Computed values

Crystal & Space group & Functional & E$_{f}$ [eV/atom] \\
\hline
Ta$_{6}$FeNi$_{2}$ & #140 & DFT-r2SCAN & -0.17 \\
Li$_{2}$NiGe & #166 & DFT-r2SCAN & -0.37 \\